Simulation summary

A (102) slab of lithium palladium silicide LiPd₃Si₂ in P2₁/m was studied in r2SCAN (remark: perhaps lowered by a distortion), where its surface energy γ equals 1.00 J/m2. A (101) slab of lutetium aluminum tungsten oxide Lu₁₇Al₆WO₃₆ in P1 was studied in r2SCAN (remark: may be polar), where its surface energy γ equals 1.62 J/m2.